DFT results

As2Se3 [C2/m], Pd on As's site, on the 4i site with 3 Se neighbours at a mean 2.47 Å by DD-RSH-CAM -> minimum Pd–Se interatomic distance in charge state +1 2.47 angstrom, off-centre displacement of the Pd atom at charge +1 0.50 angstrom, minimum Pd–Se interatomic distance in charge state -1 2.49 angstrom, off-centre displacement of the Pd atom at charge -1 0.64 angstrom, minimum Pd–Se interatomic distance in charge state -2 2.47 angstrom, off-centre displacement of the Pd atom at charge -2 1.02 angstrom
2H-MoSe2 [P63/mmc], Pd on Mo's site by HSE (remark: this charge state isn't settled) -> minimum Pd–Se interatomic distance in charge state +1 2.44 angstrom, off-centre displacement of the Pd atom at charge +1 0.41 angstrom, minimum Pd–Se interatomic distance in charge state 0 2.41 angstrom, off-centre displacement of the Pd atom at charge 0 0.59 angstrom, minimum Pd–Se interatomic distance in charge state -1 2.41 angstrom, off-centre displacement of the Pd atom at charge -1 0.62 angstrom